DFT results

the aqueous equilibrium [Si(OH)4] + C3H4O4 ⇌ [Si(C3H3O4)(OH)3] + H2O, ligand, in any protonation state: malonate | PBE0-D3(BJ)/SMD//B3LYP-D4 with no outer waters (remark: not checked against measurements, and ωB97M-V/SMD's mean absolute error on binding constants is 8.1 log units) | log_10 K (25 °C): -4.5
Zr(OH)4(H2O)2 + C10H16N2O8 = Zr(C10H12N2O8)(H2O)2 + 4 H2O (aqueous), ligand, in any protonation state: ethylenediaminetetraacetate | LC-ωPBE-D3(BJ)/SMD//B3LYP-D4 with no outer waters (remark: not checked against measurements, and ωB97M-V/SMD's mean absolute error on binding constants is 8.1 log units) | log_10 K (25 °C): 37.7
aqueous-phase conversion of [SiO(OH)3]⁻ to [Si(C4H4O5)(OH)3]⁻ by C4H6O5 with release of H2O, ligand, in any protonation state: L-malate | ωB97M-V/SMD//B3LYP-D4 with 12 explicit outer waters (remark: not checked against measurements, and ωB97M-V/SMD's mean absolute error on binding constants is 1.8 log units) | log_10 K (25 °C): 4.7 | standard Gibbs free energy of reaction at 25 °C: -27.1 kJ mol⁻¹
aqueous equilibrium [TaO(OH)4(H2O)]⁻ + C2H2O4 ⇌ [Ta(C2O4)(OH)4]⁻ + 2 H2O, ligand, in any protonation state: oxalate | DLPNO-CCSD(T)/CBS//B3LYP-D4 plus ωB97M-V/SMD solvation with no outer waters (remark: not checked against measurements, and ωB97M-V/SMD's mean absolute error on binding constants is 8.1 log units) | log_10 K (25 °C): 15.4
the aqueous equilibrium [Ti(OH)4(H2O)2] + C4H6O4 ⇌ [Ti(C4H5O4)(OH)3(H2O)] + 2 H2O, ligand, in any protonation state: succinate | LC-ωPBE-D3(BJ)/SMD//B3LYP-D4 with no outer waters (remark: not checked against measurements, and ωB97M-V/SMD's mean absolute error on binding constants is 8.1 log units) | log_10 K (25 °C): 6.5
solution-phase reaction HF + [Sn(OH)6]²⁻ → H2O + [SnF(OH)5]²⁻ (solvent: water) | PBE0-D3(BJ)/SMD//B3LYP-D4 with no outer waters (remark: not checked against measurements, and ωB97M-V/SMD's mean absolute error on binding constants is 8.1 log units) | log_10 K (25 °C): 11.1
aqueous-phase conversion of [Sb(OH)4]⁻ to [Sb(C2H4NO2)(OH)3]⁻ by C2H5NO2 with release of H2O, ligand, in any protonation state: glycinate | ωB97M-V/SMD//B3LYP-D4 with no outer waters (remark: not checked against measurements, and ωB97M-V/SMD's mean absolute error on binding constants is 8.1 log units) | log_10 K (25 °C): 4.1 | standard Gibbs free energy of reaction at 25 °C: -23.2 kJ mol⁻¹
the aqueous equilibrium [Si(OH)4] + C6H8O7 ⇌ [Si(C6H6O7)(OH)2(H2O)] + H2O, ligand, in any protonation state: citrate | PBE0-D3(BJ)/SMD//B3LYP-D4 with no outer waters (remark: not checked against measurements, and ωB97M-V/SMD's mean absolute error on binding constants is 8.1 log units) | log_10 K (25 °C): -3.1
aqueous-phase conversion of [VO2(OH)2]⁻ to [VO2(C6H5O2)(OH)]⁻ by C6H6O2 with release of H2O, ligand, in any protonation state: catecholate | ωB97M-V/SMD//B3LYP-D4 with 12 explicit outer waters (remark: not checked against measurements, and ωB97M-V/SMD's mean absolute error on binding constants is 1.8 log units) | log_10 K (25 °C): -0.9 | standard Gibbs free energy of reaction at 25 °C: 5.3 kJ mol⁻¹
complexation reaction [GeF(OH)3(H2O)] + HF → [GeF2(OH)2(H2O)2] in water | ωB97M-V/C-PCM//B3LYP-D4 with no outer waters (remark: not checked against measurements, and ωB97M-V/SMD's mean absolute error on binding constants is 8.1 log units) | log_10 K (25 °C): 0.0
aqueous-phase ligand exchange between [Si(OH)4] and C2H5NO2 yielding [Si(C2H4NO2)(OH)3] + H2O, ligand, in any protonation state: glycinate | r2SCAN-D4/SMD//B3LYP-D4 with no outer waters (remark: not checked against measurements, and ωB97M-V/SMD's mean absolute error on binding constants is 8.1 log units) | log_10 K (25 °C): -5.9
As(OH)3 + C4H6O6 = As(C4H4O6)(OH) + 2 H2O (aqueous), ligand, in any protonation state: L-tartrate | ωB97M-V/SMD//B3LYP-D4 with 12 explicit outer waters plus a DLPNO-CCSD(T) correction found without them (remark: not checked against measurements, and ωB97M-V/SMD's mean absolute error on binding constants is 1.8 log units; a structure keeps a stray imaginary mode) | log_10 K (25 °C): 2.7
solution-phase reaction C2H2O4 + [MoO3(C2O4)]²⁻ → H2O + [MoO2(C2O4)2]²⁻ (solvent: water), ligand, in any protonation state: oxalate | ωB97M-V/SMD//B3LYP-D4 with no outer waters (remark: not checked against measurements, and ωB97M-V/SMD's mean absolute error on binding constants is 8.1 log units) | log_10 K (25 °C): 9.6 | standard Gibbs free energy of reaction at 25 °C: -54.8 kJ mol⁻¹
TaO(OH)3(H2O)2 + C3H6O3 = Ta(C3H4O3)(OH)3(H2O) + 2 H2O (aqueous), ligand, in any protonation state: L-lactate | r2SCAN-D4/SMD//B3LYP-D4 with no outer waters (remark: not checked against measurements, and ωB97M-V/SMD's mean absolute error on binding constants is 8.1 log units) | log_10 K (25 °C): 10.0
aqueous-phase ligand exchange between [Ta(O2)(OH)3(H2O)2] and H2O2 yielding [Ta(O2)2(OH)(H2O)3] + H2O, ligand, in any protonation state: peroxide | PBE0-D3(BJ)/SMD//B3LYP-D4 with 12 explicit outer waters (remark: not checked against measurements, and ωB97M-V/SMD's mean absolute error on binding constants is 1.8 log units) | log_10 K (25 °C): 6.1
aqueous-phase conversion of [TeO(HO2)(OH)4]⁻ to [TeO(HO2)2(OH)3]⁻ by H2O2 with release of H2O, ligand, in any protonation state: peroxide | ωB97M-V/C-PCM//B3LYP-D4 with no outer waters (remark: not checked against measurements, and ωB97M-V/SMD's mean absolute error on binding constants is 8.1 log units) | log_10 K (25 °C): 0.2